Calculated properties

| compound | space group | method | remark | E$_{form}$ [eV per atom] |
|---|---|---|---|---|
| K$_{3}$Br$_{2}$Cl | Cmcm | PBEsol | - | -1.9 |
| BaNiSnSb | Cmcm | r2SCAN | - | -0.6 |
| CsKNa2Te2 | P-3m1 | PET-OMAD-S+D3(BJ) (machine-learned potential) | - | -1.0 |
| Ni$_{2}$CuIn$_{3}$ | P$\bar{3}$m1 | mBEEF | - | -0.1 |
| Ag8Ge | I4/mmm | optB88-vdW | doubtful: it includes the strain energy of another functional's geometry | 0.0 |
| Li$_{2}$Mg$_{2}$SbAs | P4mm | PBEsol | - | -0.5 |
| K2MgGeCl6 | R-3 | MS-B86bl | - | -1.5 |
| CdHg$_{2}$ZnS$_{4}$ | R3m | PBEsol | - | -0.4 |
| antifluorite Ca$_{2}$Sn | - | HSE06 | - | -0.7 |
| YAlTe$_{3}$ | P2$_{1}$/m | HSE06 | - | -1.1 |
| RbTlCuAuI4 | C2 | PBEsol | - | -0.7 |
| Li$_{2}$ReCl$_{6}$ | R$\bar{3}$ | r2SCAN+rVV10 | - | -1.5 |
| Ga$_{2}$AlSb$_{2}$As | Imm2 | r2SCAN | - | -0.3 |
| ScNi2Si2 | I4/mmm | HSE06 | doubtful: it includes the strain energy of another functional's geometry | -0.8 |
| W$_{2}$SnP | P4mm | RPA@r2SCAN | - | 0.0 |
| CuIn$_{4}$AlTe$_{8}$ | P$\bar{4}$2m | PBEsol | - | -0.3 |
| NiCuAl$_{2}$ | P$\bar{6}$m2 | MACE-MPA-0 (machine-learned potential) | - | -0.3 |
| Mg$_{4}$SiGeO$_{8}$ | F$\bar{4}$3m | r2SCAN | - | -2.8 |
| YTiPt | P4/nmm | HSE06 | - | -1.0 |
| BiTaO$_{4}$ | I4$_{1}$/a | r2SCAN | - | -2.4 |
| CaAgO$_{2}$ | P4/mmm | r2SCAN | - | -1.6 |
| La2MnSn | R3m | PET-OMat-S (machine-learned potential) | not the ground state | -0.2 |
| ZrTiRu$_{2}$N$_{4}$ | Pmmm | PBEsol | - | -0.6 |
| Nb4CN | I-4m2 | r2SCAN | - | -0.7 |